Computed values

formula	case	theory	remark	pre-reaction adsorption energy, negative when bound [eV]	E_rxn (separated products vs. separated reactants) [eV]	reaction energy from separated reactants to adsorbed products, before desorption [eV]	energy of desorption of the gaseous product [eV]
Si₀.₅Ge₀.₅(001)-2×1 with H surface coverage, in-plane lattice constant fixed to that of Si (ε = −2.0%)	reaction Si2H6(g) + H* → SiH3* + SiH4(g) (exchange with a surface group; the molecule's Si atom gives one of its own H atoms to the leaving group, and takes the surface's) at a surface Si atom, 2.36 nm² cell	r2SCAN+rVV10	not checked against measurements; one random arrangement of the alloy	-0.35	-0.30	-0.45	0.15